r2SCAN predicts that a Ga atom (with a share of the trapped electrons; neighbours O at 1.94, 1.94 and 1.96 Å; nearest metal Zn at 2.41 Å; 3.87 Å from the defect) at interstitial H (charge -1; as a hydroxyl; nearest metals Zn at 2.4 Å, Ga at 2.5 Å, Ga at 2.6 Å, Zn at 2.6 Å and Ga at 2.9 Å) in a-Ga-Zn-O (cation ratio Ga:Zn = 1:1) (remark: not checked against measurements; a learned potential made the glass; metals trap two of the electrons; without the cell's charged background, about 0.2 eV higher per unit of positive charge; with the core hole its sign may differ) has an initial-state Ga 1s binding-energy shift (relative to its element's mean in the defect-free film) of 0.04 eV and an initial-state Ga 1s binding-energy shift (relative to the same atom without the defect) of -0.16 eV.
r2SCAN gives a Ga atom (bonded to 4 O; 3.90 Å from the defect) at an O vacancy holding one H (charge +1; as H on metal; the missing O was bonded to 1 In and 2 Ga; nearest metals Ga at 1.8 Å, Ga at 2.2 Å, In at 3.3 Å, In at 3.4 Å and Ga at 3.5 Å) in amorphous In-Ga-Zn-O (In:Ga:Zn = 1:2:1) (remark: not checked against measurements; a learned potential made the glass; without the cell's charged background, about 0.2 eV higher per unit of positive charge; with the core hole its sign may differ) an initial-state Ga 1s binding-energy shift (relative to its element's mean in the defect-free film) of -0.12 eV and an initial-state Ga 1s binding-energy shift (relative to the same atom without the defect) of -0.28 eV.
r2SCAN predicts that a Ga atom (bonded to 4 O; 3.24 Å from the defect) at an O vacancy holding one H (charge -1; as H on metal; the missing O was bonded to 3 Ga; nearest metals Ga at 1.9 Å, Ga at 1.9 Å, Ga at 2.0 Å, Ga at 2.6 Å and Ga at 3.2 Å) in amorphous Ga2O3 (remark: not checked against measurements; a learned potential made the glass; metals trap two of the electrons; without the cell's charged background, about 0.2 eV higher per unit of positive charge; with the core hole its sign may differ) has an initial-state Ga 1s binding-energy shift (relative to its element's mean in the defect-free film) of 0.14 eV and an initial-state Ga 1s binding-energy shift (relative to the same atom without the defect) of 0.02 eV.
r2SCAN gives a Ga atom (bonded to 4 O; 3.20 Å from the defect) at an O vacancy with two H 3.4 and 5.8 Å away (charge +2; as one H on metal and a hydroxyl; the missing O was bonded to 2 Ga and 1 Zn; the metals nearest to the vacant site are Ga at 1.7 Å, Ga at 2.0 Å, Zn at 2.2 Å, Ga at 3.3 Å and Zn at 3.4 Å) in a-Ga-Zn-O (cation ratio Ga:Zn = 2:1) (remark: not checked against measurements; a learned potential made the glass; includes a lasting rearrangement of the glass; without the cell's charged background, about 0.2 eV higher per unit of positive charge; with the core hole its sign may differ) an initial-state Ga 1s binding-energy shift (relative to its element's mean in the defect-free film) of -0.10 eV and an initial-state Ga 1s binding-energy shift (relative to the same atom without the defect) of 0.32 eV.
r2SCAN gives a Ga atom (bonded to 4 O; 3.40 Å from the defect) at interstitial H (charge -1; as H on metal; nearest metals Zn at 1.7 Å, In at 1.8 Å, Ga at 2.8 Å, Ga at 2.9 Å and Ga at 3.4 Å) in amorphous In-Ga-Zn-O (In:Ga:Zn = 1:4:1) (remark: not checked against measurements; a learned potential made the glass; usually not the lowest form at this charge; without the cell's charged background, about 0.2 eV higher per unit of positive charge; with the core hole its sign may differ) an initial-state Ga 1s binding-energy shift (relative to its element's mean in the defect-free film) of -0.21 eV and an initial-state Ga 1s binding-energy shift (relative to the same atom without the defect) of -0.11 eV.
r2SCAN predicts that a Ga atom (bonded to 5 O; 2.87 Å from the defect) at an O vacancy holding one H (charge +1; as H on metal; the missing O was bonded to 3 Ga; nearest metals Ga at 1.9 Å, Ga at 2.3 Å, Ga at 2.7 Å, Ga at 2.9 Å and Ga at 2.9 Å) in a-In-Ga-O (cation ratio In:Ga = 1:2) (remark: not checked against measurements; a learned potential made the glass; without the cell's charged background, about 0.2 eV higher per unit of positive charge; with the core hole its sign may differ) has an initial-state Ga 1s binding-energy shift (relative to its element's mean in the defect-free film) of 0.28 eV and an initial-state Ga 1s binding-energy shift (relative to the same atom without the defect) of -0.01 eV.
r2SCAN predicts that a Ga atom (bonded to 4 O; 2.94 Å from the defect) at an O vacancy (charge +2; the missing O was bonded to 1 In, 1 Ga and 2 Zn; nearest metals Zn at 2.1 Å, Zn at 2.3 Å, Ga at 2.3 Å, In at 2.6 Å and Ga at 2.9 Å) in amorphous In-Ga-Zn oxide (In:Ga:Zn = 1:1:4) (remark: not checked against measurements; a learned potential made the glass; without the cell's charged background, about 0.2 eV higher per unit of positive charge; with the core hole its sign may differ) has an initial-state Ga 1s binding-energy shift (relative to its element's mean in the defect-free film) of 0.37 eV and an initial-state Ga 1s binding-energy shift (relative to the same atom without the defect) of 0.13 eV.
r2SCAN gives a Ga atom (bonded to 4 O; 2.74 Å from the defect) at an O vacancy holding one H (charge +1; as H on metal; the missing O was bonded to 1 In and 2 Ga; nearest metals Ga at 1.7 Å, In at 2.2 Å, Ga at 2.8 Å, Ga at 3.0 Å and Ga at 3.3 Å) in a-In-Ga-O (cation ratio In:Ga = 1:5) (remark: not checked against measurements; a learned potential made the glass; includes a lasting rearrangement of the glass; without the cell's charged background, about 0.2 eV higher per unit of positive charge; with the core hole its sign may differ) an initial-state Ga 1s binding-energy shift (relative to its element's mean in the defect-free film) of 0.12 eV and an initial-state Ga 1s binding-energy shift (relative to the same atom without the defect) of 0.16 eV.
r2SCAN predicts that a Ga atom (bonded to 5 O; to 4 O without the defect; 2.47 Å from the defect) at interstitial H (charge +1; as a hydroxyl; nearest metals Ga at 2.4 Å, Ga at 2.5 Å, Ga at 2.9 Å, Ga at 2.9 Å and In at 3.4 Å) in amorphous In-Ga-Zn-O (In:Ga:Zn = 2:3:1) (remark: not checked against measurements; a learned potential made the glass; without the cell's charged background, about 0.2 eV higher per unit of positive charge; with the core hole its sign may differ) has an initial-state Ga 1s binding-energy shift (relative to its element's mean in the defect-free film) of 0.07 eV and an initial-state Ga 1s binding-energy shift (relative to the same atom without the defect) of -0.18 eV.
r2SCAN gives a Ga atom (with a share of the trapped electrons; neighbours O at 1.90, 1.91 and 1.96 Å; nearest metal Zn at 2.47 Å; 1.47 Å from the defect) at an O vacancy holding one H (charge -1; as H on metal; the missing O was bonded to 1 In, 1 Ga and 1 Zn; nearest metals Ga at 1.5 Å, Zn at 1.7 Å, In at 2.3 Å, Zn at 3.0 Å and Zn at 3.3 Å) in InGaZnO4 in a low-density amorphous state at 5.24 g/cm³ (remark: not checked against measurements; a learned potential made the glass; it may ionize in a larger cell; metals trap two of the electrons, and in HSE06 such forms are almost never as stable as charge +1; without the cell's charged background, about 0.2 eV higher per unit of positive charge; with the core hole its sign may differ) an initial-state Ga 1s binding-energy shift (relative to its element's mean in the defect-free film) of -0.08 eV and an initial-state Ga 1s binding-energy shift (relative to the same atom without the defect) of -0.17 eV.
r2SCAN predicts that a Ga atom (bonded to 4 O; 3.25 Å from the defect) at an O vacancy holding one H (charge +1; as H on metal; the missing O was bonded to 2 Ga and 1 Zn; nearest metals Zn at 1.9 Å, Ga at 2.0 Å, Ga at 2.4 Å, Zn at 3.2 Å and Ga at 3.3 Å) in a-Ga-Zn-O (cation ratio Ga:Zn = 1:2) (remark: not checked against measurements; a learned potential made the glass; without the cell's charged background, about 0.2 eV higher per unit of positive charge; with the core hole its sign may differ) has an initial-state Ga 1s binding-energy shift (relative to its element's mean in the defect-free film) of 0.50 eV and an initial-state Ga 1s binding-energy shift (relative to the same atom without the defect) of 0.15 eV.
r2SCAN gives a Ga atom (bonded to 4 O; to 5 O without the defect; 2.28 Å from the defect) at an O vacancy (charge 0; the missing O was bonded to 3 Ga; nearest metals Ga at 1.5 Å, Ga at 1.6 Å, Ga at 2.3 Å, Ga at 3.4 Å and Ga at 3.4 Å) in a-Ga-Zn-O (cation ratio Ga:Zn = 5:1) (remark: not checked against measurements; a learned potential made the glass; with the core hole its sign may differ) an initial-state Ga 1s binding-energy shift (relative to its element's mean in the defect-free film) of 0.22 eV and an initial-state Ga 1s binding-energy shift (relative to the same atom without the defect) of 0.26 eV.
r2SCAN gives a Ga atom (bonded to 4 O; 3.74 Å from the defect) at an O vacancy (charge +2; the missing O was bonded to 2 In and 1 Zn; nearest metals Zn at 2.3 Å, In at 2.3 Å, In at 2.8 Å, In at 3.1 Å and In at 3.2 Å) in amorphous In-Ga-Zn oxide (In:Ga:Zn = 2:1:3) (remark: not checked against measurements; a learned potential made the glass; without the cell's charged background, about 0.2 eV higher per unit of positive charge; with the core hole its sign may differ) an initial-state Ga 1s binding-energy shift (relative to its element's mean in the defect-free film) of 0.21 eV and an initial-state Ga 1s binding-energy shift (relative to the same atom without the defect) of 0.17 eV.
r2SCAN gives a Ga atom (bonded to 4 O; 3.35 Å from the defect) at an O vacancy (charge +2; the missing O was bonded to 2 In and 2 Zn; nearest metals Zn at 1.8 Å, In at 2.3 Å, In at 2.3 Å, Zn at 2.8 Å and Ga at 3.3 Å) in amorphous In-Ga-Zn-O (In:Ga:Zn = 1:1:2) (remark: not checked against measurements; a learned potential made the glass; without the cell's charged background, about 0.2 eV higher per unit of positive charge; with the core hole its sign may differ) an initial-state Ga 1s binding-energy shift (relative to its element's mean in the defect-free film) of 0.02 eV and an initial-state Ga 1s binding-energy shift (relative to the same atom without the defect) of 0.47 eV.
r2SCAN predicts that a Ga atom (bonded to 4 O; 2.50 Å from the defect) at interstitial H (charge -1; as a hydroxyl; nearest metals Ga at 2.5 Å, Zn at 2.5 Å, In at 3.0 Å, In at 3.0 Å and Ga at 3.0 Å) in amorphous In-Ga-Zn-O (In:Ga:Zn = 1:3:6) (remark: not checked against measurements; a learned potential made the glass; it may ionize in a larger cell; metals trap two of the electrons, and in HSE06 such forms are almost never as stable as charge +1; without the cell's charged background, about 0.2 eV higher per unit of positive charge; with the core hole its sign may differ) has an initial-state Ga 1s binding-energy shift (relative to its element's mean in the defect-free film) of 0.00 eV and an initial-state Ga 1s binding-energy shift (relative to the same atom without the defect) of -0.03 eV.
r2SCAN predicts that a Ga atom (bonded to 4 O; 3.45 Å from the defect) at interstitial H (charge -1; as a hydroxyl; nearest metals Ga at 2.3 Å, Ga at 2.6 Å, In at 2.6 Å, In at 2.9 Å and Ga at 3.1 Å) in a-In-Ga-O (cation ratio In:Ga = 1:1) (remark: not checked against measurements; a learned potential made the glass; metals trap two of the electrons, and in HSE06 such forms are almost never as stable as charge +1; includes a lasting rearrangement of the glass; without the cell's charged background, about 0.2 eV higher per unit of positive charge; with the core hole its sign may differ) has an initial-state Ga 1s binding-energy shift (relative to its element's mean in the defect-free film) of 0.35 eV and an initial-state Ga 1s binding-energy shift (relative to the same atom without the defect) of 0.11 eV.
r2SCAN predicts that a Ga atom (bonded to 4 O; 3.92 Å from the defect) at interstitial H (charge -1; as a hydroxyl; nearest metals Ga at 2.5 Å, In at 2.7 Å, In at 2.9 Å, In at 2.9 Å and In at 3.0 Å) in amorphous In-Ga-Zn-O (In:Ga:Zn = 3:2:1) (remark: not checked against measurements; a learned potential made the glass; it may ionize in a larger cell; metals trap two of the electrons, and in HSE06 such forms are almost never as stable as charge +1; includes a lasting rearrangement of the glass; without the cell's charged background, about 0.2 eV higher per unit of positive charge; with the core hole its sign may differ) has an initial-state Ga 1s binding-energy shift (relative to its element's mean in the defect-free film) of -0.16 eV and an initial-state Ga 1s binding-energy shift (relative to the same atom without the defect) of -0.06 eV.
r2SCAN gives a Ga atom (bonded to 4 O; 2.99 Å from the defect) at an O vacancy holding two H (charge +2; as one H on metal and a hydroxyl; the missing O was bonded to 4 In; nearest metals In at 2.1 Å, In at 2.3 Å, In at 2.5 Å, In at 2.6 Å and Ga at 3.3 Å) in amorphous In-Ga-Zn oxide (In:Ga:Zn = 4:1:1) (remark: not checked against measurements; a learned potential made the glass; without the cell's charged background, about 0.2 eV higher per unit of positive charge; with the core hole its sign may differ) an initial-state Ga 1s binding-energy shift (relative to its element's mean in the defect-free film) of -0.06 eV and an initial-state Ga 1s binding-energy shift (relative to the same atom without the defect) of 0.07 eV.